{"formula": "AgCd₂InS₄", "sg": "I4̄2m", "case": "Al-for-In substitution, 1 out of 5", "xc": "DFT-HSE06", "remark": "doubtful: it includes the strain energy of another functional's geometry", "ΔE_sub [eV]": -1.3}